Calculated properties

r2SCAN+rVV10 gives a free-standing (111) slab of polar orthorhombic (Pca21) HfO$_2$ with 10 cation layers (P along c, adsorption of 1 OH⁻ on the P+ surface and 1 H⁺ on the P− surface per 45 Å²) (remark: not checked against measurements) an effective coordination number (ECN) in cation layer 7, counting from the positively polarised face of 6.8, an effective coordination number (ECN) in cation layer 8, counting from the positively polarised face of 6.8, an effective coordination number (ECN) in cation layer 9, counting from the positively polarised face of 6.8 and an effective coordination number (ECN) in cation layer 10, counting from the positively polarised face of 5.9.